First-principles data

Compound; Space group; Method; Result
cobalt(II) tellurite; Pnma, no. 62; r²SCAN+U; "K/G 1.87; longitudinal speed of sound 5.18 km/s; transverse speed of sound 2.90 km/s; Debye velocity 3.22 km/s; θ_Debye 417 K; κL,min 1.2 W/mK"
Cs3AsO3; P2_13, no. 198; r²SCAN+rVV10; formation energy from the elements -1.75 eV/atom
Cu3AgAl2; C2/c, no. 15; r2SCAN meta-GGA; Fermi-level density of states 0.21 per eV per atom
RbSrNbO4; P2_1/m, no. 11; r²SCAN + spin-orbit coupling; "spin-splitting energy ΔE (VB) 0.00 meV; spin-splitting coefficient αVB 0.00 eV Å; energy separation of the spin-split conduction bands 0.00 meV; CB spin-splitting coefficient α 0.00 eV Å"